First-principles data

- SiF<sub>4</sub> adsorbate on a clean TiSi<sub>2</sub>(001) substrate (C54 phase), coverage 0.64 per nm², intact: optB88-vdW (remark: the thin slab distorts; the surface is metastable, as it has a lower form; a bond of the surface opens) shortest interfacial F-Ti bond, adsorbate F to substrate Ti 2.03 angstrom